DFT results

Within MACE-MPA-0 (machine-learned potential), ordered Mg4.5Cd0.5In (space group P-3m1) is found to have a VRH shear modulus G of 15.50 GPa, an E_VRH of 40.72 GPa, an elastic stiffness c11 of 58.56 GPa, an elastic stiffness c12 of 26.24 GPa, an elastic stiffness c13 of 24.36 GPa and an elastic stiffness c33 of 60.34 GPa. BaSrSe2O8 (space group R-3) was studied in MACE-MPA-0+D3(BJ) (machine-learned potential), where its bulk modulus B0 equals 46 GPa. Cu2GeS3TeZn (space group Cm) was studied in SevenNet-0 (machine-learned potential), where its VRH shear modulus G equals 16.29 GPa, its E_VRH equals 44.77 GPa, its maximum zone-centre vibrational frequency of the computational cell equals 289.9 1/cm, its Cu2ZnGeTe4–Cu2ZnGeS4 mixing energy (I-42m endmembers as reference) equals 37.83 meV atom⁻¹, its isotropic Poisson ratio (VRH) equals 0.374 and its aggregate compressional wave velocity VP equals 4.106 km/s. PbSr3S4 (space group P4/mmm) was studied in rSCAN, where its atomic volume equals 27.3 A^3/atom. cubic perovskite barium metasilicate (space group Pm-3m) was studied in r²SCAN, where its atomic volume equals 10.9 A^3/atom. ordered HgS0.8Te0.2 (space group R3m) was studied in LDA (remark: doubtful: it includes the strain energy of another functional's geometry), where its heat of formation equals -0.17 eV/atom. Within LDA, ZnSiSe3 (space group R-3) (remark: doubtful: it relaxed to a cell whose proportions differ from the given one's by over 8%) is found to have an electron band mass of 0.07 m_0. Within PBEsol, NbCu2Al intermetallic (space group P6_3/mmc) (remark: without LO-TO splitting) is found to have a highest optical phonon frequency at Γ of 353 1/cm. Within PBEsol, YCu2Zn3 intermetallic (space group P6/mmm) is found to have a heat of formation of -0.32 eV/atom. CsPbIrH6 (cesium lead iridium hydride) (space group P3m1) was studied in rMGGAC, where its directionally averaged hole effective mass (harmonic mean) equals 2.471 m_0. Within HISS+SOC, CuHg2InTeS3 (space group P1) (on the lattice of CuHg2GaTeS3) is found to have a calculated lowest direct band-gap energy E_dir of 1.165 eV. Within r²SCAN, Ta4NbW intermetallic (space group C2/m) ((010) plane strained biaxially by -1.6%) is found to have an atomic volume of 17.4 A^3/atom. Within r2SCAN+SOC, TaRu3AlZn intermetallic (space group I4/mmm) (remark: doubtful) is found to have a TaRu3Al2–TaRu3Zn2 mixing energy (P4/mmm endmembers as reference) of 11.74 meV atom⁻¹. LiNbCu4 intermetallic (space group F-43m) was studied in r²SCAN, where its atomic volume equals 13.1 A^3/atom. Within r²SCAN, AlAsCdS (space group R3m) is found to have a directionally averaged hole effective mass (harmonic mean) of 0.291 m_0, a VRH shear modulus G of 29.91 GPa, an E_VRH of 78.29 GPa, an elastic stiffness c11 of 113.2 GPa and an elastic stiffness c12 of 45.27 GPa. Within PET-MAD-S 1.6 (machine-learned potential), Ti3Ru intermetallic (space group Immm) ((001) plane strained biaxially by +2%) is found to have an atomic volume of 16.3 A^3/atom. Within PET-OMAD-S (machine-learned potential), CN2TiV2 (space group I4mm) is found to have a lowest ω_opt(Γ) (< 0 if imaginary) of 189.0 1/cm. AsMg2Ni4P3 (space group Amm2) (+3.6% [100]/[001] shear strain) was studied in PBEsol+DMFT, where its largest long-lived d-shell local moment in the paramagnetic state equals 0.055 Bohr magnetons, its largest instantaneous d-shell magnetic moment equals 0.956 Bohr magnetons and its quasiparticle mass enhancement 1/Z equals 1.184. CGaOY (space group R-3m) (ε_[1-100] = -3%, uniaxial) was studied in r²SCAN, where its ε(0) equals 18.9. Within r2SCAN+SOC, RbTaF3 (rubidium tantalum fluoride) (space group Pm-3m) ((001) plane strained biaxially by -0.75%) is found to have an atomic volume of 16.0 A^3/atom. CdF2I2Rb2 (space group I4/mmm) was studied in rev-vdW-DF2, where its atomic volume equals 29.0 A^3/atom. O4SbSc (space group P2_1/c) was studied in LDA, where its electron band mass equals 0.48 m_0. Lu2N (lutetium nitride) (space group R-3m) was studied in r²SCAN, where its density of states N(E) averaged over approximately EF ± 0.2 eV equals 0.580 states/eV per atom, its average band velocity magnitude at EF equals 3.835 10⁵ m/s, its direction-averaged ωp equals 3.853 eV, its ab-plane unscreened plasma frequency equals 4.372 eV, its intraband plasma energy for polarisation parallel to the c axis equals 2.509 eV and its direction-averaged ρλ equals 13.74 10⁻¹⁶ Ω m². CuP2SbTi2 (space group Pmm2) was studied in PBEsol+DMFT, where its largest long-lived d-shell local moment in the paramagnetic state equals 0.218 Bohr magnetons, its largest instantaneous d-shell magnetic moment equals 1.642 Bohr magnetons and its quasiparticle mass enhancement 1/Z equals 1.157.